Crystal  System  Theory  Remark  Shortest Ru-Ru bond distance [Å]  Longest Ru–Ru bond length [Å]  d(Ru–Si_ads) [Å]
pristine ruthenium (0001) substrate  surface Ru atom (bonded to 9 Ru, and to Si of the adsorbate; level with the adsorbate-free surface's top heavy atom) beside reacted SiMe3Cl (split into C3H9Si (on Ru) and Cl (on Ru)), areal coverage of 0.99 per square nanometer  r²SCAN+rVV10  other products may be lower  2.59  2.75  2.46